- Zr3CrAl2C2 in P3m1, Fe substituting for Cr, 1 in 4: r²SCAN energy of substitution 0.56 eV
- Pd4GeSi3 in Pm, Ni substituting for Si (site 3 of 3), 1 in 12: GGA-PBEsol energy of substitution 0.73 eV
- CuMg4O5 in I4/mmm, #139, Sb atom occupying a Cu lattice site, 1 in every 5 substituted: r²SCAN energy of substitution 0.13 eV
- BiCoLa2Zn in P4/mmm, #123, Mg atom occupying a Zn lattice site, 1 in every 6 substituted: GGA-PBEsol energy of substitution 0.19 eV
- Ti3InN in R-3m, Cd substituting for Ti, 1 in 21: r²SCAN energy of substitution 2.53 eV
- ordered Sn0.375Ge0.375Si0.25 in Pm, #6, Sb atom occupying a Sn lattice site (next to 1 Ge, 1 Si and 2 Sn), 1 in every 12 substituted: PET-MAD-S 1.6 (machine-learned potential) energy of substitution 0.06 eV
- CCeMo2Si2 in P4/mmm, #123, Ga atom occupying a Si lattice site, 1 in every 8 substituted: GGA-PBEsol energy of substitution 0.48 eV
- tetragonal rutile vanadium dioxide, Lu atom occupying a vanadium lattice site, 1 in every 8 substituted: vdW-DF (remark: doubtful: it includes the strain energy of another functional's geometry) energy of substitution -1.79 eV
- ordered Cd0.75Zn0.25O in Pmn2_1, #31, Sb atom occupying a Zn lattice site, 1 in every 4 substituted: HSE06 (remark: doubtful: it includes the strain energy of another functional's geometry) energy of substitution 1.72 eV
- face-centered cubic rhodium, substitutional Co dopant, 1 in every 27 substituted: GGA-PBEsol energy of substitution 0.29 eV
- β-WB in Cmcm, Mo substituting for W, 1 in 14: GGA-PBEsol energy of substitution -0.34 eV
- Au2Ba5Bi in Fmmm, #69, La atom occupying a Ba lattice site (14-fold site), 1 in every 20 substituted: GGA-PBEsol energy of substitution 0.48 eV
- Sb2Se2Te in R3m, Fe substituting for Sb (next to 3 Se and 3 Te), 1 in 14: r²SCAN (remark: doubtful: it includes the strain energy of another functional's geometry) energy of substitution 0.33 eV
- Pt2Se3Te3Ti in P3m1, #156, Sb atom occupying a Te lattice site (site 1 of 3), 1 in every 12 substituted: rVV10 energy of substitution 0.10 eV
- GeTaY in P4/nmm, #129, Ga atom occupying a Ge lattice site, 1 in every 8 substituted: GGA-PBEsol energy of substitution 0.84 eV
- Sc3Si2Zn4 in P31m, #157, Ga atom occupying a Si lattice site, 1 in every 6 substituted: r²SCAN energy of substitution 0.03 eV
- Ca4In3Mg in R-3m, #166, Ga atom occupying an In lattice site (14-fold site), 1 in every 12 substituted: r²SCAN energy of substitution 0.31 eV
- NaBC in P-6m2, Ga substituting for B, 1 in 12: r2SCAN+D3(BJ) energy of substitution 2.72 eV
- MgIn8Bi6 in R-3, Pb substituting for Bi, 1 in 12: MACE-MPA-0 (machine-learned potential) energy of substitution 0.20 eV
- As3Ga4In4Sb5 in Pmm2, #25, S atom occupying an As lattice site (site 3 of 3), 1 in every 6 substituted: SevenNet-0 (machine-learned potential) energy of substitution -0.35 eV
- HfMoO10V2 in Pmn2_1, #31, Ti atom occupying a vanadium lattice site (site 2 of 2), 1 in every 4 substituted: r²SCAN energy of substitution 1.03 eV
- epsilon-indium monoselenide, Mo atom occupying an In lattice site (site 2 of 2), 1 in every 16 substituted: LDA (remark: doubtful: it includes the strain energy of another functional's geometry) energy of substitution 3.28 eV
- Al3B2Ga3P8 in R3m, #160, Se atom occupying a P lattice site (site 1 of 8), 1 in every 24 substituted: LDA (remark: doubtful: it includes the strain energy of another functional's geometry) energy of substitution 0.38 eV
- Cr3Si-type AsV3, Zr atom occupying a vanadium lattice site, 1 in every 24 substituted: GGA-PBEsol energy of substitution 1.22 eV
- TaPt2Se6 in P-3m1, Bi substituting for Ta, 1 in 4: PET-OMat-S (machine-learned potential) (remark: doubtful: it includes the strain energy of another functional's geometry) energy of substitution 1.65 eV
- CrB-type tantalum monoboride, Hf atom occupying a Ta lattice site, 1 in every 14 substituted: optB86b-vdW (remark: doubtful: it includes the strain energy of another functional's geometry) energy of substitution -0.04 eV
- AlCTa2 MAX phase, In atom occupying a Ta lattice site, 1 in every 16 substituted: HSE06 energy of substitution 3.90 eV
- montroydite (mercuric oxide), Cd atom occupying a Hg lattice site, 1 in every 16 substituted: MS-PBEl (remark: doubtful: it includes the strain energy of another functional's geometry) energy of substitution -1.00 eV
- In2Ga3Al3P8 in Pm, Cd substituting for In (site 1 of 2), 1 in 4: r²SCAN energy of substitution 1.18 eV
- KS3Tl in Cc, #9, Te atom occupying a S lattice site (next to 2 S), 1 in every 18 substituted: vdW-DF2 (remark: doubtful: it includes the strain energy of another functional's geometry) energy of substitution 0.48 eV
- Nb5Te4 in I4/m, #87, Ir atom occupying a Nb lattice site (7-fold site), 1 in every 15 substituted: MACE-MPA-0 (machine-learned potential) energy of substitution 0.56 eV
- In2SnBi2 in C2/m, Tl substituting for In (2-fold site), 1 in 12: BEEF-vdW (remark: doubtful: it includes the strain energy of another functional's geometry) energy of substitution 0.01 eV